Computed values

Calculations on a neutral O vacancy (VO) in cubic Mn7LaO12 (40-atom cell, from the pure elements) with DFT-PBEsol yield a formation energy of 4.1 eV.
Calculations on a neutral K vacancy in KLaO2 (P63/mmc) (32-atom cell, from the pure elements) with DFT-PBEsol yield a formation energy of 3.3 eV.
With DFT-HSE06, we obtain for a neutral Ag vacancy (4-fold site) in Ag5InF8 (I-4) (28-atom cell, from the pure elements) a formation energy of 1.0 eV.
With DFT-r2SCAN, we obtain for a neutral S vacancy (VS) (site 4 of 8) in Zn3HgS4 (#160) (48-atom cell, from the pure elements) a formation energy of 4.2 eV.
With SCAN+rVV10, we obtain for neutral interstitial Si (Si_i) in Si6C (#160) (42-atom cell, Si-rich) (remark: doubtful: it includes the strain energy of another functional's geometry) a formation energy of 0.5 eV.
Calculations on a neutral La vacancy (VLa) in FeLa (#194) (32-atom cell, Fe-rich) with DFT-r2SCAN (remark: doubtful: it includes the strain energy of another functional's geometry) yield a formation energy of 3.1 eV.
Calculations on a neutral K vacancy in KTaO3 (C2/m) (30-atom cell, from the pure elements) with MACE-MPA-0 (machine-learned potential) yield a formation energy of 2.2 eV.
With DFT-HSE06, we obtain for neutral antisite Ni on the Sc sublattice (NiSc) in NiScF5 (#15) (28-atom cell, from the pure elements) (remark: not the ground state; doubtful: it includes the strain energy of another functional's geometry) a formation energy of 9.8 eV.